First-principles data

- HfTiNbN3(110) surface (space group I4mm), 4.4 Å film: PET-OMat-S (machine-learned potential) surface energy 1.1 J/m²
- ordered Cd0.5Zn0.5O(11-20) surface (space group P3m1), 8.4 Å film: DFT (PBEsol) surface energy 0.7 J/m²
- CoTiO3(0001) surface (space group R-3), 14.0 Å film: DFT (r2SCAN) surface energy 1.0 J/m²
- TaW (space group Pm-3m), (110) surface, 9.2 Å film: DFT (PBE) surface energy 2.9 J/m²
- β-Si3N4(0001) surface (space group P63/m), 5.9 Å film: DFT (r2SCAN) (remark: doubtful: it includes the strain energy of another functional's geometry) surface energy 2.9 J/m² [experiment: Si3N4 (phase not stated): mean surface energy 1.8 J/m² (clean powder)]
- HfGeO4(100) surface (space group I-4m2), 7.7 Å film: DFT (PBEsol) surface energy 1.0 J/m²
- ordered In0.5Ga0.5As(11-20) surface (space group R3m), 10.6 Å film: PBE+D3(BJ) (remark: doubtful: it includes the strain energy of another functional's geometry) surface energy 0.7 J/m²
- high-temperature tetragonal NbPO5(100) surface, 16.1 Å film: SevenNet-0+D3(BJ) (machine-learned potential) surface energy 1.3 J/m²